Computed values

Task: estimate the r2SCAN+rVV10 result for C$_{15}$H$_{12}$Cl$_2$N$_2$ in P$\bar{1}$.
Answer: occupation n_2p per C atom 2.7, mean energy of the filled carbon 2p states measured from the valence band edge -5.34 eV, occupation n_1s per H atom 0.7, mean energy of the filled hydrogen 1s states measured from the valence band edge -6.01 eV, occupation n_2p per N atom 3.4 and mean energy of the filled nitrogen 2p states measured from the valence band edge -4.38 eV